Simulation summary

[PBEsol] tetragonal Au2GaAlSe4 (space group I-42m) (remark: without LO-TO splitting): highest Γ-point phonon frequency = 337 cm-1